adsorbed CCF2 on Ir(111) / rev-vdW-DF2 / minimum bond length from adsorbed-species carbon to surface iridium 2.00 Å / d_C–C of the adsorbed species 1.44 Å / internal C-F bond length of the adsorbate 1.35 Å
acac adsorbed on Al/Ir-terminated IrAl(110), acac: acetylacetonate / rev-vdW-DF2 / minimum bond length from adsorbed-species carbon to surface iridium 2.16 Å / minimum bond length from adsorbed-species oxygen to surface aluminum 1.86 Å / minimum bond length from adsorbed-species oxygen to surface iridium 2.24 Å / d_max(C-C) within the adsorbate 1.51 Å / maximum C–O bond distance in the adsorbate 1.39 Å
cyclo[CH2CH2CH2CHCH2CH2CHCH] adsorbate on IrSi(011) with Si termination (axes b < a < c) / rev-vdW-DF2 / minimum bond length from adsorbed-species carbon to surface iridium 2.23 Å / minimum bond length from adsorbed-species carbon to surface silicon 1.90 Å / d_max(C-C) within the adsorbate 1.55 Å